With r2SCAN, we obtain for antisite silicon on the nitrogen sublattice in β-trisilicon tetranitride (at the N site with 3 Si neighbors (average distance 1.73 Å), spin moment 1 μB in the 0 charge state and 0 μB in the -1 charge state, with the -1 charge state in a metastable structure) (remark: one charge is never the lowest (negative U); such values missed their lab check) a spectral width of the emission at T = 0 K (h⁺ capture, initial q = -1) of 0.58 eV.
With r2SCAN, we obtain for Ir on Hf's site in monoclinic HfO2 (P21/c) (net spin 1 μB at charge -2 and 0 μB at charge -3) (remark: one charge is never the lowest (negative U); the host also self-traps holes; such values missed their lab check) a spectral width of the emission at T = 0 K (h⁺ capture, initial q = -3) of 0.46 eV.
With r2SCAN, we obtain for a manganese substitutional on silicon in 4H-carborundum (Si(h) site, total magnetization 2 μ_B (q = +1) and 3 μ_B (q = 0)) (remark: such values missed their lab check) a luminescence band width at 0 K for capture of an electron by the defect with charge +1 of 0.40 eV and a spectral width of the emission at T = 0 K (h⁺ capture, initial q = 0) of 0.38 eV.
Calculations on an iron substitutional on aluminum in α-aluminium oxide (spin state with total moment 2 μB for defect charge +1 and 3 μB for defect charge 0, metastable form of the defect at charge 0) with HSE06 (remark: a lower electronic state was found; such values missed their lab check) yield a luminescence band width at 0 K for capture of an electron by the defect with charge +1 of 0.83 eV.